First-principles data

When the surface reaction RhCl(PF3)2_ads → Rh(PF3)2_ads + Cl_ads on Rh(111) with 5.1 × 10¹⁴ cm⁻² of preadsorbed C2H5 (1.57 nm² cell) is calculated with optB88-vdW//rev-vdW-DF2 (remark: the same calculation in rev-vdW-DF2 missed its lab check on clean surfaces' barriers; the barrier may be too high, as the path starts above the reactants' lowest state; no saddle was found on the path), the energy of the proposed path's top above the adsorbed reactant is 0.29 eV, the energy of the proposed path's top relative to the gas-phase reactant is -1.64 eV and the energy of the proposed path's top less that on the clean surface, both relative to the gas is 1.69 eV.

When the reaction Ru(C6H6)(chd)* → Ru(C6H6)* + chd* on Al-terminated RuAl(100) precovered with 1.2 chd per nm² (1.61 nm² cell, chd: 1,3-cyclohexadiene) is calculated with optB88-vdW//rev-vdW-DF2 (remark: the same calculation in rev-vdW-DF2 missed its lab check on clean surfaces' barriers; no saddle, and the path may rise further), the energy of the proposed path's top above the adsorbed reactant is 3.07 eV and the energy of the proposed path's top relative to the gas-phase reactant is 2.13 eV.